Simulation summary

| Compound | System | Functional | Result |
|---|---|---|---|
| gallium(III) nitride | Mo incorporated on the Ga sublattice, charge +2, spin 1/2, about Cs symmetry, nucleus: Ga with 4 N at 1.93 to 2.03 Å, 3.26 Å from the atom with the most spin, mean of 2 alike | HSE06 | ⁶⁹Ga quadrupole coupling constant 26.0 MHz; EFG asymmetry (V$_{xx}$ − V$_{yy}$)/V$_{zz}$ 0.06; net spin within the atom's Voronoi cell 0.009 electrons; N$_s$↑ − N$_s$↓ in the atom's PAW sphere 0.003 electrons; integrated p spin density inside the atomic PAW sphere 0.006 electrons; d-orbital spin population in the atom's PAW sphere 0.001 electrons |
| monoclinic gallia | pair made of Sn incorporated on the Ga sublattice and Li incorporated on the Ga sublattice, charge +1, spin 1, on the Ga site with 4 O at a mean 1.84 Å and the Ga site with 6 O at a mean 2.00 Å, about Cs symmetry, nucleus: Ga with 6 O at 1.93 to 2.07 Å, 2.01 Å from the atom with the most spin, mean of 2 alike | PBEsol on HSE06 geometries | ⁶⁹Ga quadrupole coupling constant 10.9 MHz; net spin within the atom's Voronoi cell -0.005 electrons |